Simulation summary

Task: estimate the harmonic transition-state theory on r2SCAN+rVV10//rev-vdW-DF2 result for the reaction (Cp)* → cyclo[CCHCHCHCH]* + H* on Ir(211) precovered with 5.5 O per nm² (slab cell with a surface area of 1.09 nm²) (remark: the same calculation in rev-vdW-DF2 missed its lab check on clean surfaces' barriers).
Answer: lg(k_fwd/s⁻¹) at 200 °C 3.1, lg(k_fwd/s⁻¹) at 300 °C 5.0, lg(k_fwd/s⁻¹) at 400 °C 6.3 and log10 of the reverse rate constant in s⁻¹ at 300 °C, per site at unit coverages 4.8

Task: estimate the harmonic transition-state theory on RPBE//rev-vdW-DF2 result for the reaction Al(CH3)2ClI* + ZrI3* → Zr(CH3)I3* + Al(CH3)ClI* on Al-terminated D023-ZrAl3(110) (remark: the barrier may be too low, as DFT didn't follow the whole path).
Answer: log10 of the forward rate coefficient in s⁻¹ per surface site at 200 °C, for unit coverages of the reactants -2.0, log10 of the forward rate coefficient in s⁻¹ per surface site at 300 °C, for unit coverages of the reactants 0.5, log10 of the forward rate coefficient in s⁻¹ per surface site at 400 °C, for unit coverages of the reactants 2.1 and log10 of the reverse rate constant in s⁻¹ at 300 °C, per site at unit coverages -1.0

Q: What does harmonic transition-state theory on optB88-vdW//rev-vdW-DF2 give for acac* + CH3OH* → Hacac* + CH3O* on Rh(100) (Hacac: acetylacetone (enol), acac: acetylacetonate) (remark: the same calculation in rev-vdW-DF2 missed its lab check on barriers; close to its periodic image, so may depend on the cell's size; a lower minimum lies just before the saddle)?
A: The log10 of the forward rate coefficient in s⁻¹ per surface site at 200 °C, for unit coverages of the reactants is 11.5, the log10 of the forward rate coefficient in s⁻¹ per surface site at 300 °C, for unit coverages of the reactants is 11.4 and the log10 of the forward rate coefficient in s⁻¹ per surface site at 400 °C, for unit coverages of the reactants is 11.3.

Q: What does harmonic transition-state theory on RPBE//rev-vdW-DF2 give for the decomposition of SiCl2CH3* into SiClCH3* and Cl* over Si/Ti-terminated TiSi2(131) in the C54 phase (lattice constants ordered a < b < c)?
A: The lg(k_fwd/s⁻¹) at 200 °C is 12.2, the lg(k_fwd/s⁻¹) at 300 °C is 12.3, the lg(k_fwd/s⁻¹) at 400 °C is 12.4 and the log10 of the reverse rate constant in s⁻¹ at 300 °C, per site at unit coverages is 7.2.

Task: estimate the harmonic transition-state theory on RPBE//rev-vdW-DF2 result for Si2H6* → SiH3SiH2* + H* on Mo(321) precovered with 5.4 Si/nm² (slab cell with a surface area of 1.11 nm²) (remark: an adsorbate has partly split; it may split as it lands).
Answer: lg(k_fwd/s⁻¹) at 200 °C 11.7, lg(k_fwd/s⁻¹) at 300 °C 11.9 and lg(k_fwd/s⁻¹) at 400 °C 12.1

Task: estimate the harmonic transition-state theory on optB88-vdW//rev-vdW-DF2 result for the reaction Mo((CH3)3CN)2(N(CH3)2)* → Mo((CH3)3CN)2* + N(CH3)2* on Si-terminated Mo5Si3(110) (remark: the same calculation in rev-vdW-DF2 missed its lab check on barriers).
Answer: lg(k_fwd/s⁻¹) at 200 °C 11.9, lg(k_fwd/s⁻¹) at 300 °C 12.1, lg(k_fwd/s⁻¹) at 400 °C 12.3 and log10 of the reverse rate constant in s⁻¹ at 300 °C, per site at unit coverages -0.4

Q: What does harmonic transition-state theory on RPBE//rev-vdW-DF2 give for the reaction Hf(NH2)F3* → Hf(NH2)F2* + F* on Hf/N-terminated HfN(100)?
A: The lg(k_fwd/s⁻¹) at 200 °C is 2.4, the lg(k_fwd/s⁻¹) at 300 °C is 4.3, the lg(k_fwd/s⁻¹) at 400 °C is 5.7 and the log10 of the reverse rate constant in s⁻¹ at 300 °C, per site at unit coverages is 4.6.

Q: What does harmonic transition-state theory on r2SCAN+rVV10//rev-vdW-DF2 give for the reaction Al(Cp)* → Al* + (Cp)* on Al-terminated NiAl(100) (remark: the same calculation in rev-vdW-DF2 missed its lab check on barriers; an adsorbate's ring lies on the surface, and has nearly left its metal; the barrier may be far too high, as the path may not begin at the reactant's lowest pose)?
A: The lg(k_fwd/s⁻¹) at 200 °C is 6.8, the lg(k_fwd/s⁻¹) at 300 °C is 7.9 and the lg(k_fwd/s⁻¹) at 400 °C is 8.8.

Task: estimate the harmonic transition-state theory on RPBE//rev-vdW-DF2 result for the Langmuir–Hinshelwood reaction of Ta(CH3O)5(NH2)* with H* yielding Ta(CH3O)4(NH2)* and CH3OH* on N-terminated epsilon-TaN(10-11).
Answer: log10 of the forward rate coefficient in s⁻¹ per surface site at 200 °C, for unit coverages of the reactants -0.1, log10 of the forward rate coefficient in s⁻¹ per surface site at 300 °C, for unit coverages of the reactants 2.6 and log10 of the forward rate coefficient in s⁻¹ per surface site at 400 °C, for unit coverages of the reactants 4.5

Task: estimate the harmonic transition-state theory on optB88-vdW//rev-vdW-DF2 result for the reaction SiH2N(CH3)2* → N(CH3)2* + SiH2* on Co/Si-terminated CoSi2(110) (remark: the same calculation in rev-vdW-DF2 missed its lab check on barriers; the saddle has no imaginary mode on a rigid slab; the barrier may be too low, as DFT didn't follow the whole path).
Answer: lg(k_fwd/s⁻¹) at 200 °C 6.7, lg(k_fwd/s⁻¹) at 300 °C 7.9, lg(k_fwd/s⁻¹) at 400 °C 8.8 and log10 of the reverse rate constant in s⁻¹ at 300 °C, per site at unit coverages 6.4

Task: estimate the harmonic transition-state theory on optB88-vdW//rev-vdW-DF2 result for the reaction Cu(acac)2* → Cu(acac)* + acac* on Al-terminated θ-CuAl2(001) precovered with 1.6 acac per nm² (1.83 nm² cell, acac: acetylacetonate) (remark: the same calculation in rev-vdW-DF2 missed its lab check on clean surfaces' barriers; the surface itself rearranges; the layer rearranges into a higher form than its reference, and a lower one may exist; an adsorbed state may be short-lived; it may split as it lands; the saddle has no imaginary mode on a rigid slab; the saddle is mainly another motion than the bond's breaking; may be too fast, as any rise to the separated fragments isn't counted).
Answer: lg(k_fwd/s⁻¹) at 200 °C 11.4, lg(k_fwd/s⁻¹) at 300 °C 11.7 and lg(k_fwd/s⁻¹) at 400 °C 11.9

Q: What does harmonic transition-state theory on rev-vdW-DF2 give for AlH(CH3)2(ads) → AlH(CH3)(ads) + CH3(ads) on the Al-terminated (100) surface of RuAl at a CO precoverage of 11.2 nm⁻² (slab cell with a surface area of 1.07 nm²) (remark: this method missed its lab check on clean surfaces' barriers; an adsorbed state may be short-lived; the layer rearranges into a higher form than its reference, and a lower one may exist; the barrier may be too low, as DFT didn't follow the whole path)?
A: The lg(k_fwd/s⁻¹) at 200 °C is -10.1, the lg(k_fwd/s⁻¹) at 300 °C is -6.4 and the lg(k_fwd/s⁻¹) at 400 °C is -3.8.

Task: estimate the harmonic transition-state theory on RPBE//rev-vdW-DF2 result for the reaction Mo(N(CH3)2)4* → Mo(CH3NCH2)(N(CH3)2)3* + H* on Si-terminated tetragonal MoSi2(112) precovered with 4.8 CH3 per nm² (slab cell with a surface area of 1.65 nm²) (remark: the barrier may be too high, as the path starts above the reactants' lowest state; may be too fast, as any rise to the separated fragments isn't counted; the reactant is unbound in this method, so this means little).
Answer: lg(k_fwd/s⁻¹) at 200 °C -26.8, lg(k_fwd/s⁻¹) at 300 °C -20.2 and lg(k_fwd/s⁻¹) at 400 °C -15.5

Task: estimate the harmonic transition-state theory on RPBE//rev-vdW-DF2 result for the reaction SiH3Cl* → SiH3* + Cl* on Si-terminated NiSi2(111) precovered with 15.6 Si per nm² (1.15 nm² cell) (remark: the reactant is unbound in this method, so this means little).
Answer: lg(k_fwd/s⁻¹) at 200 °C 2.3, lg(k_fwd/s⁻¹) at 300 °C 4.0 and lg(k_fwd/s⁻¹) at 400 °C 5.2

Task: estimate the harmonic transition-state theory on rev-vdW-DF2 result for the reaction Pt(CH3)3(Cp)* → Pt(cyclo[CCHCHCHCH])(CH3)3* + H* on Si-terminated PtSi(011) (axes b < a < c) precovered with 15.8 Si per nm² (slab cell with a surface area of 1.58 nm²) (remark: this method missed its lab check on clean surfaces' barriers; the search may have missed a lower arrangement of the layer; the barrier may be far too high, as the top wasn't joined to the reactant; no saddle, as the path falls straight to the products; may be too fast, as any rise to the separated fragments isn't counted).
Answer: lg(k_fwd/s⁻¹) at 200 °C 6.5, lg(k_fwd/s⁻¹) at 300 °C 7.5, lg(k_fwd/s⁻¹) at 400 °C 8.3 and log10 of the fraction of gas-phase collisions with the surface that lead to reaction at 300 °C -5.3

Q: What does harmonic transition-state theory on r2SCAN+rVV10//rev-vdW-DF2 give for the surface reaction Si2H6(a) → 2 SiH3(a) on Si-terminated NbSi2 (10-12) precovered with 6.5 Br per square nanometre (slab cell with a surface area of 1.53 nm²) (remark: the same calculation in rev-vdW-DF2 missed its lab check on clean surfaces' barriers; the surface itself rearranges; an adsorbed state may be short-lived; the layer rearranges into a higher form than its reference, and a lower one may exist; only an estimate, as no saddle converged)?
A: The lg(k_fwd/s⁻¹) at 200 °C is -8.1, the lg(k_fwd/s⁻¹) at 300 °C is -4.9 and the lg(k_fwd/s⁻¹) at 400 °C is -2.6.

Task: estimate the harmonic transition-state theory on optB88-vdW//rev-vdW-DF2 result for the reaction CH3C(CH3)NCHCH2* → CH3C(CH3)NCHCH* + H* on Al-terminated Ni2Al3(10-11) (remark: the same calculation in rev-vdW-DF2 missed its lab check on barriers).
Answer: lg(k_fwd/s⁻¹) at 200 °C 1.8, lg(k_fwd/s⁻¹) at 300 °C 3.8, lg(k_fwd/s⁻¹) at 400 °C 5.2, log10 of the reverse rate constant in s⁻¹ at 300 °C, per site at unit coverages 4.2 and log10 of the fraction of gas-phase collisions with the surface that lead to reaction at 300 °C 0.0

Q: What does harmonic transition-state theory on r2SCAN+rVV10//rev-vdW-DF2 give for TaBr* dissociation to Ta* + Br* on Al-terminated Al3Ta(110) at a preadsorbed C density of 9.3 nm⁻² (slab cell with a surface area of 1.4 nm²) (remark: the same calculation in rev-vdW-DF2 missed its lab check on clean surfaces' barriers; the surface itself rearranges; an adsorbed state may be short-lived; the layer has a lower arrangement that the search missed; the search may have missed a lower arrangement of the layer; may include a further rebuilding of the surface)?
A: The lg(k_fwd/s⁻¹) at 200 °C is -3.9, the lg(k_fwd/s⁻¹) at 300 °C is -1.1 and the lg(k_fwd/s⁻¹) at 400 °C is 0.9.

Q: What does harmonic transition-state theory on RPBE//rev-vdW-DF2 give for F–P bond scission of PF* to F* + P* over Pt(111)?
A: The lg(k_fwd/s⁻¹) at 200 °C is -1.6, the lg(k_fwd/s⁻¹) at 300 °C is 1.0, the lg(k_fwd/s⁻¹) at 400 °C is 2.8 and the log10 of the reverse rate constant in s⁻¹ at 300 °C, per site at unit coverages is 10.6.

Task: estimate the harmonic transition-state theory on rev-vdW-DF2 result for the reaction Ru(C2H5)Cp(CO)2* → Ru(C2H5)Cp(CO)* + CO* on Ru(10-15) precovered with 8.9 NH per nm² (slab cell with a surface area of 1.69 nm²) (remark: this method missed its lab check on clean surfaces' barriers; may be too fast, as any rise to the separated fragments isn't counted).
Answer: lg(k_fwd/s⁻¹) at 200 °C 8.5, lg(k_fwd/s⁻¹) at 300 °C 9.4, lg(k_fwd/s⁻¹) at 400 °C 10.0 and log10 of the reactive uptake coefficient at 300 °C, excluding site blocking by the layer 0.0

Q: What does harmonic transition-state theory on optB88-vdW//rev-vdW-DF2 give for the surface reaction NH2* + O* → NH* + OH* on ScSi(010) (setting c < a < b) with a mixed Sc/Si surface termination (remark: the same calculation in rev-vdW-DF2 missed its lab check on barriers)?
A: The log10 of the forward rate coefficient in s⁻¹ per surface site at 200 °C, for unit coverages of the reactants is 1.8, the log10 of the forward rate coefficient in s⁻¹ per surface site at 300 °C, for unit coverages of the reactants is 3.7, the log10 of the forward rate coefficient in s⁻¹ per surface site at 400 °C, for unit coverages of the reactants is 5.1 and the log10 of the reverse rate constant in s⁻¹ at 300 °C, per site at unit coverages is 10.3.

Task: estimate the harmonic transition-state theory on optB88-vdW//rev-vdW-DF2 result for the decomposition of surface-bound SiH2I2 to surface-bound SiH2I and I on Si-terminated IrSi(011) (b < a < c) bearing an Ir precoverage of 19.1 per nm² (slab cell with a surface area of 1.57 nm²) (remark: the same calculation in rev-vdW-DF2 missed its lab check on clean surfaces' barriers; it may split as it lands; the surface itself rearranges; the saddle is mainly another motion than the bond's breaking).
Answer: lg(k_fwd/s⁻¹) at 200 °C 9.0, lg(k_fwd/s⁻¹) at 300 °C 9.6 and lg(k_fwd/s⁻¹) at 400 °C 10.1

Q: What does harmonic transition-state theory on RPBE//rev-vdW-DF2 give for SiF2I2* → SiF2I* + I* on the Ni/Si-terminated NiSi(010) surface (lattice parameters b < a < c) (remark: the reactant is unbound in this method, so this means little)?
A: The lg(k_fwd/s⁻¹) at 200 °C is 10.4, the lg(k_fwd/s⁻¹) at 300 °C is 10.7 and the lg(k_fwd/s⁻¹) at 400 °C is 11.0.

Q: What does harmonic transition-state theory on RPBE//rev-vdW-DF2 give for the reaction CH3N(C)CHCNC* → CH3N(C)CHC* + CN* on Co(0001)?
A: The lg(k_fwd/s⁻¹) at 200 °C is 7.3, the lg(k_fwd/s⁻¹) at 300 °C is 8.3, the lg(k_fwd/s⁻¹) at 400 °C is 9.1 and the log10 of the reverse rate constant in s⁻¹ at 300 °C, per site at unit coverages is 5.1.